Calculated properties

crystal & case & method & remark & result \\
\hline
Ta_Ir defect 2.3 Å beneath the Al/Ir-terminated (110) surface of IrAl & - & rev-vdW-DF2 & - & height of Ta above the clean surface's top atoms -1.86 Å; displacement of Ta from the lattice site 0.48 Å; distance from Ta to the nearest Ir 2.52 Å; distance from Ta to the nearest Al 2.79 Å; Bader charge of Ta 0.99 e; largest displacement of a host atom 0.48 Å \\
single Ta_Si defect 4.4 Å beneath the Si-terminated (111) surface of C54-TiSi$_{2}$ & unit cell with a < b < c & rev-vdW-DF2 & the clean surface is partly reconstructed & height of Ta above the clean surface's top atoms -4.38 Å; displacement of Ta from the lattice site 0.15 Å; distance from Ta to the nearest Si 2.57 Å; distance from Ta to the nearest Ti 2.63 Å; Bader charge of Ta 0.31 e; largest displacement of a host atom 0.17 Å \\
Ta_Ru defect 4.3 Å beneath the Al-terminated (100) surface of RuAl & - & rev-vdW-DF2 & - & height of Ta above the clean surface's top atoms -4.33 Å; displacement of Ta from the lattice site 0.03 Å; distance from Ta to the nearest Al 2.74 Å; distance from Ta to the nearest Ru 2.76 Å; Bader charge of Ta 0.61 e; largest displacement of a host atom 0.19 Å \\
Nb(110) with one Nb atom 4.6 Å below the surface replaced by Ta & - & rev-vdW-DF2 & - & height of Ta above the clean surface's top atoms -4.57 Å; displacement of Ta from the lattice site 0.01 Å; distance from Ta to the nearest Nb 2.86 Å; Bader charge of Ta -0.09 e; largest displacement of a host atom 0.02 Å \\
Ta in place of one W atom 1.5 Å below the W(100) surface & - & rev-vdW-DF2 & - & height of Ta above the clean surface's top atoms -1.45 Å; displacement of Ta from the lattice site 0.03 Å; distance from Ta to the nearest W 2.55 Å; Bader charge of Ta 0.66 e; largest displacement of a host atom 0.07 Å \\
Ir(111) with one Ir atom 4.4 Å below the surface replaced by Ta & - & rev-vdW-DF2 & - & height of Ta above the clean surface's top atoms -4.38 Å; displacement of Ta from the lattice site 0.02 Å; distance from Ta to the nearest Ir 2.71 Å; Bader charge of Ta 1.57 e; largest displacement of a host atom 0.06 Å \\
Ta in place of one Ru atom 4.2 Å below the Ru/Si-terminated CsCl-type RuSi(110) surface & - & rev-vdW-DF2 & - & height of Ta above the clean surface's top atoms -4.09 Å; displacement of Ta from the lattice site 0.16 Å; distance from Ta to the nearest Si 2.61 Å; distance from Ta to the nearest Ru 2.87 Å; Bader charge of Ta 0.86 e; largest displacement of a host atom 0.16 Å \\